Calculated properties

TiSi2 (Fddd, No. 70), Fe solute, Δμi ≤ 0 and vacancy E_f ≥ 0 as the only bounds on the rich limits, no limits from other compounds
functional: DFT-r2SCAN
remark: not checked against measurements
Q_int (equilibrium, Ti-rich, from the most stable site): 2.30 eV
Q_int (equilibrium, Si-rich, from the most stable site): 2.55 eV

HfN (Fm-3m, No. 225), Ag solute, Δμi ≤ 0 and vacancy E_f ≥ 0 as the only bounds on the rich limits, no limits from other compounds
functional: PBEsol on r²SCAN geometries
remark: not checked against measurements
Q_int (equilibrium, Hf-rich, from the most stable site): 8.26 eV
Q_int (equilibrium, N-rich, from the most stable site): 10.16 eV

Mo2N (I41/amd), dissolved Co, rich limits set by the pure elements or spontaneous vacancies, ignoring other compounds
functional: optB86b-vdW on r²SCAN geometries
remark: not checked against measurements; the host's order may not be its lowest; the perfect host can distort, which makes this less sure; a lower, rearranged form of the interstitial may be missing; this route is in doubt
Q_int (equilibrium, Mo-rich, from the most stable site): 3.92 eV
Q_int (equilibrium, N-rich, from the most stable site): 4.17 eV

CoSi2 (Fm-3m), dissolved Na, rich limits set by the pure elements or spontaneous vacancies, ignoring other compounds
functional: PBEsol on r²SCAN geometries
remark: not checked against measurements
Q_int (equilibrium, Co-rich, from the most stable site): 2.58 eV
Q_int (equilibrium, Si-rich, from the most stable site): 2.40 eV

Ti2N (P4_2/mnm, No. 136), Mo solute, Δμi ≤ 0 and vacancy E_f ≥ 0 as the only bounds on the rich limits, no limits from other compounds
functional: DFT-r2SCAN
remark: not checked against measurements; a lower, disordered structure isn't counted; this route is in doubt
Q_int (equilibrium, Ti-rich, from the most stable site): 5.13 eV
Q_int (equilibrium, N-rich, from the most stable site): 7.33 eV

TaSi2 (P6_222, No. 180), Ni solute, Δμi ≤ 0 and vacancy E_f ≥ 0 as the only bounds on the rich limits, no limits from other compounds
functional: RPBE on r²SCAN geometries
remark: not checked against measurements
Q_int (equilibrium, Ta-rich, from the most stable site): 3.64 eV
Q_int (equilibrium, Si-rich, from the most stable site): 2.98 eV

Ti (P6_3/mmc, No. 194), Mn solute
functional: RPBE on r²SCAN geometries
remark: the same calculation in r2SCAN missed its lab check
activation energy for interstitial diffusion at equilibrium, referenced to the most stable site: 1.26 eV

NbC (Fm-3m, No. 225), Ru solute, Δμi ≤ 0 and vacancy E_f ≥ 0 as the only bounds on the rich limits, no limits from other compounds
functional: DFT-r2SCAN
remark: not checked against measurements; this route is in doubt
Q_int (equilibrium, Nb-rich, from the most stable site): 6.85 eV
Q_int (equilibrium, C-rich, from the most stable site): 6.91 eV

Ta4N3 (I4/mmm, No. 139), Ni solute, ordered alloy, rich limits from the elemental phases or the onset of spontaneous vacancy formation, competing phases neglected
functional: RPBE on r²SCAN geometries
remark: not checked against measurements; this route is in doubt
Q_int (equilibrium, Ta-rich, from the most stable site): 5.39 eV
Q_int (equilibrium, N-rich, from the most stable site): 5.48 eV

NiSi (Pnma, No. 62), Mo solute, Δμi ≤ 0 and vacancy E_f ≥ 0 as the only bounds on the rich limits, no limits from other compounds
functional: optB86b-vdW on r²SCAN geometries
remark: not checked against measurements
Q_int (equilibrium, Ni-rich, from the most stable site): 3.58 eV
Q_int (equilibrium, Si-rich, from the most stable site): 4.56 eV

MoC (P-6m2), dissolved Ru, rich limits set by the pure elements or spontaneous vacancies, ignoring other compounds
functional: optB86b-vdW on r²SCAN geometries
remark: not checked against measurements
Q_int (equilibrium, Mo-rich, from the most stable site): 9.04 eV
Q_int (equilibrium, C-rich, from the most stable site): 9.49 eV

ZrN (Fm-3m), dissolved Sn, rich limits set by the pure elements or spontaneous vacancies, ignoring other compounds
functional: DFT-r2SCAN
remark: not checked against measurements
Q_int (equilibrium, Zr-rich, from the most stable site): 9.33 eV
Q_int (equilibrium, N-rich, from the most stable site): 11.55 eV

Ta2C (P-3m1), dissolved Al, rich limits set by the pure elements or spontaneous vacancies, ignoring other compounds
functional: RPBE on r²SCAN geometries
remark: not checked against measurements
Q_int (equilibrium, Ta-rich, from the most stable site): 6.92 eV
Q_int (equilibrium, C-rich, from the most stable site): 7.92 eV

NbN (P-6m2, No. 187), Mo solute, Δμi ≤ 0 and vacancy E_f ≥ 0 as the only bounds on the rich limits, no limits from other compounds
functional: PBEsol on r²SCAN geometries
remark: not checked against measurements
Q_int (equilibrium, Nb-rich, from the most stable site): 12.25 eV
Q_int (equilibrium, N-rich, from the most stable site): 14.91 eV

TaC (Fm-3m), dissolved Ti, rich limits set by the pure elements or spontaneous vacancies, ignoring other compounds
functional: optB86b-vdW on r²SCAN geometries
remark: not checked against measurements
Q_int (equilibrium, Ta-rich, from the most stable site): 11.21 eV
Q_int (equilibrium, C-rich, from the most stable site): 11.80 eV

HfC (Fm-3m, No. 225), Cu solute, Δμi ≤ 0 and vacancy E_f ≥ 0 as the only bounds on the rich limits, no limits from other compounds
functional: DFT-r2SCAN
remark: not checked against measurements
Q_int (equilibrium, Hf-rich, from the most stable site): 4.76 eV
Q_int (equilibrium, C-rich, from the most stable site): 3.31 eV

MoP (P-6m2), dissolved Cu, rich limits set by the pure elements or spontaneous vacancies, ignoring other compounds
functional: PBEsol on r²SCAN geometries
remark: not checked against measurements
Q_int (equilibrium, Mo-rich, from the most stable site): 4.15 eV
Q_int (equilibrium, P-rich, from the most stable site): 4.35 eV

Zr (P6_3/mmc, No. 194), Co solute
functional: DFT-r2SCAN
remark: this method missed its lab check; this route is in doubt
activation energy for interstitial diffusion at equilibrium, referenced to the most stable site: 0.36 eV

ZrC (Fm-3m, No. 225), Cu solute, Δμi ≤ 0 and vacancy E_f ≥ 0 as the only bounds on the rich limits, no limits from other compounds
functional: PBEsol on r²SCAN geometries
remark: not checked against measurements
Q_int (equilibrium, Zr-rich, from the most stable site): 4.39 eV
Q_int (equilibrium, C-rich, from the most stable site): 3.42 eV

Nb4N3 (I4/mmm, No. 139), W solute, Δμi ≤ 0 and vacancy E_f ≥ 0 as the only bounds on the rich limits, no limits from other compounds
functional: optB86b-vdW on r²SCAN geometries
remark: not checked against measurements; this route is in doubt
Q_int (equilibrium, Nb-rich, from the most stable site): 9.14 eV
Q_int (equilibrium, N-rich, from the most stable site): 11.15 eV

TiB2 (P6/mmm, No. 191), Mo solute, Δμi ≤ 0 and vacancy E_f ≥ 0 as the only bounds on the rich limits, no limits from other compounds
functional: RPBE on r²SCAN geometries
remark: not checked against measurements; may not be converged with the cell's size; this route is in doubt
Q_int (equilibrium, Ti-rich, from the most stable site): 11.39 eV
Q_int (equilibrium, B-rich, from the most stable site): 14.50 eV

Nb (Im-3m, No. 229), Si solute
functional: optB86b-vdW on r²SCAN geometries
remark: the same calculation in r2SCAN missed its lab check
activation energy for interstitial diffusion at equilibrium, referenced to the most stable site: 3.04 eV

TiN (Fm-3m, No. 225), Mn solute, Δμi ≤ 0 and vacancy E_f ≥ 0 as the only bounds on the rich limits, no limits from other compounds
functional: DFT-r2SCAN
remark: not checked against measurements
Q_int (equilibrium, Ti-rich, from the most stable site): 6.04 eV
Q_int (equilibrium, N-rich, from the most stable site): 8.26 eV

WC (P-6m2), dissolved Ni, rich limits set by the pure elements or spontaneous vacancies, ignoring other compounds
functional: RPBE on r²SCAN geometries
remark: not checked against measurements
Q_int (equilibrium, W-rich, from the most stable site): 5.84 eV
Q_int (equilibrium, C-rich, from the most stable site): 6.24 eV

VN (P-6m2, No. 187), Co solute, Δμi ≤ 0 and vacancy E_f ≥ 0 as the only bounds on the rich limits, no limits from other compounds
functional: DFT-r2SCAN
remark: not checked against measurements
Q_int (equilibrium, V-rich, from the most stable site): 6.60 eV
Q_int (equilibrium, N-rich, from the most stable site): 9.31 eV

W2C (P-31m, No. 162), Cu solute, Δμi ≤ 0 and vacancy E_f ≥ 0 as the only bounds on the rich limits, no limits from other compounds
functional: PBEsol on r²SCAN geometries
remark: not checked against measurements
Q_int (equilibrium, W-rich, from the most stable site): 3.94 eV
Q_int (equilibrium, C-rich, from the most stable site): 4.05 eV

WN (Pm-3m), dissolved Li, rich limits set by the pure elements or spontaneous vacancies, ignoring other compounds
functional: optB86b-vdW on r²SCAN geometries
remark: not checked against measurements
Q_int (equilibrium, W-rich, from the most stable site): 7.05 eV
Q_int (equilibrium, N-rich, from the most stable site): 7.05 eV

Ti5Si3 (P6_3/mcm, No. 193), Ru solute, Δμi ≤ 0 and vacancy E_f ≥ 0 as the only bounds on the rich limits, no limits from other compounds
functional: RPBE on r²SCAN geometries
remark: not checked against measurements
Q_int (equilibrium, Ti-rich, from the most stable site): 1.81 eV
Q_int (equilibrium, Si-rich, from the most stable site): 2.70 eV

ZrB2 (P6/mmm), dissolved Co, rich limits set by the pure elements or spontaneous vacancies, ignoring other compounds
functional: RPBE on r²SCAN geometries
remark: not checked against measurements; may not be converged with the cell's size; this route is in doubt
Q_int (equilibrium, Zr-rich, from the most stable site): 6.29 eV
Q_int (equilibrium, B-rich, from the most stable site): 6.16 eV

V2N (P-31m, No. 162), Cu solute, Δμi ≤ 0 and vacancy E_f ≥ 0 as the only bounds on the rich limits, no limits from other compounds
functional: PBEsol on r²SCAN geometries
remark: not checked against measurements
Q_int (equilibrium, V-rich, from the most stable site): 3.19 eV
Q_int (equilibrium, N-rich, from the most stable site): 4.87 eV

TaN (P-6m2), dissolved Al, rich limits set by the pure elements or spontaneous vacancies, ignoring other compounds
functional: RPBE on r²SCAN geometries
remark: not checked against measurements
Q_int (equilibrium, Ta-rich, from the most stable site): 9.26 eV
Q_int (equilibrium, N-rich, from the most stable site): 11.15 eV

W (Pm-3n, No. 223), Ru solute
functional: optB86b-vdW on r²SCAN geometries
remark: the same calculation in r2SCAN missed its lab check
activation energy for interstitial diffusion at equilibrium, referenced to the most stable site: 7.18 eV